First-principles data

At the harmonic transition-state theory on r2SCAN+rVV10//rev-vdW-DF2 level, the reaction RhH(PF3)* → RhH* + PF3* on Rh(111) (remark: the same calculation in rev-vdW-DF2 missed its lab check on barriers; the slab's lower magnetic state isn't used) shows a log10 of the reverse rate coefficient in s⁻¹ per surface site at 300 °C, for unit coverages of the reacting species of 12.3.

According to harmonic transition-state theory on RPBE//rev-vdW-DF2, the reaction SiH3OC(CH3)(CHC(CH3)(O))* → SiH2OC(CH3)(CHC(CH3)(O))* + H* on Ni(111) (remark: it probably has a faster way to split; no saddle was found on the path; further bonds break past the saddle) has a log10 of the reverse rate coefficient in s⁻¹ per surface site at 300 °C, for unit coverages of the reacting species of 6.9 and a common logarithm of the reaction probability per molecule striking the surface from the gas at 300 °C of -5.6.

At the harmonic transition-state theory on RPBE//rev-vdW-DF2 level, the reaction Al(CH3CH(CH2)CH3)2(CH3)* → Al(CH3CH(CH2)CH3)(CH3)* + CH3CH(CH2)CH3* on Al-terminated Al3Ta(110) (remark: the saddle has no imaginary mode on a rigid slab; the path may not begin at the reactant's pose) shows a log10 of the reverse rate coefficient in s⁻¹ per surface site at 300 °C, for unit coverages of the reacting species of 8.2 and a common logarithm of the reaction probability per molecule striking the surface from the gas at 300 °C of -10.3.

At the harmonic transition-state theory on r2SCAN+rVV10//rev-vdW-DF2 level, SiI* dissociation to I* and Si* on δ-Ni2Si(100) with Ni termination (indexed with b < a < c) (remark: the same calculation in rev-vdW-DF2 missed its lab check on barriers; the surface itself rearranges) shows a log10 of the reverse rate coefficient in s⁻¹ per surface site at 300 °C, for unit coverages of the reacting species of 6.9.

According to harmonic transition-state theory on optB88-vdW//rev-vdW-DF2, SiH2(CH3)2(a) → SiH(CH3)2(a) + H(a) on the Ir(111) facet (remark: the same calculation in rev-vdW-DF2 missed its lab check on barriers; it probably has a faster way to split; no saddle, as the path falls straight to the products; a reactant or product has no intact minimum) has a log10 of the reverse rate coefficient in s⁻¹ per surface site at 300 °C, for unit coverages of the reacting species of 1.2.

At the harmonic transition-state theory on optB88-vdW//rev-vdW-DF2 level, the Al(CH3)2Cl* + CoCl2* → Al(CH3)2Cl2* + CoCl* step on the (110) surface of CoAl with mixed Al/Co termination (remark: the same calculation in rev-vdW-DF2 missed its lab check on barriers; a bond is so stretched that an adsorbate may be little more than its pieces; a pose with a barely broken bond is lower; the program warned about an electronic state; close to its periodic image, so may depend on the cell's size; only an estimate, as no saddle converged) shows a log10 of the reverse rate coefficient in s⁻¹ per surface site at 300 °C, for unit coverages of the reacting species of 4.8.

At the harmonic transition-state theory on r2SCAN+rVV10//rev-vdW-DF2 level, breakdown of CNH already adsorbed on Co/Si-terminated CoSi(100) into NH* and adsorbed C (remark: the same calculation in rev-vdW-DF2 missed its lab check on barriers; the surface itself rearranges; the slab's lower magnetic state isn't used) shows a log10 of the reverse rate coefficient in s⁻¹ per surface site at 300 °C, for unit coverages of the reacting species of 3.7.

According to harmonic transition-state theory on RPBE//rev-vdW-DF2, the reaction CO2* → CO* + O* on Al/Ni-terminated NiAl(110) precovered with 8.5 CO per nm² (0.94 nm² cell) (remark: the surface itself rearranges) has a log10 of the reverse rate coefficient in s⁻¹ per surface site at 300 °C, for unit coverages of the reacting species of 1.1 and a log10 of the reactive uptake coefficient at 300 °C, excluding site blocking by the layer of -20.1.

At the harmonic transition-state theory on rev-vdW-DF2 level, the dissociation of adsorbed SiIN(C(CH3)(NCH(CH3)2))(CH(CH3)2) into adsorbed iPr-amd and adsorbed SiI on Ni/Si-terminated NiSi(111) (iPr-amd: N,N'-diisopropylacetamidinate) (remark: this method missed its lab check on barriers; the saddle has no imaginary mode on a rigid slab; the saddle is mainly another motion than the bond's breaking) shows a log10 of the reverse rate coefficient in s⁻¹ per surface site at 300 °C, for unit coverages of the reacting species of 2.1.

According to harmonic transition-state theory on RPBE//rev-vdW-DF2, the reaction cyclo[CH2CH2CH2CH2CH2]* → cyclo[CH2CH2CH2CH2CH]* + H* on Al-terminated RuAl(100) has a log10 of the reverse rate coefficient in s⁻¹ per surface site at 300 °C, for unit coverages of the reacting species of 0.7 and a common logarithm of the reaction probability per molecule striking the surface from the gas at 300 °C of -17.9.

According to harmonic transition-state theory on rev-vdW-DF2, the surface reaction AlH2F* → AlHF* + H* on the Al-terminated γ-TiAl(110) surface (remark: this method missed its lab check on barriers) has a log10 of the reverse rate coefficient in s⁻¹ per surface site at 300 °C, for unit coverages of the reacting species of 9.0 and a common logarithm of the reaction probability per molecule striking the surface from the gas at 300 °C of 0.0.

According to harmonic transition-state theory on RPBE//rev-vdW-DF2, the reaction Ru(MeCp)2* → Ru(MeCp)* + (MeCp)* on Ru(0001) (remark: the saddle is mainly another motion than the bond's breaking) has a log10 of the reverse rate coefficient in s⁻¹ per surface site at 300 °C, for unit coverages of the reacting species of -14.1 and a common logarithm of the reaction probability per molecule striking the surface from the gas at 300 °C of -20.5.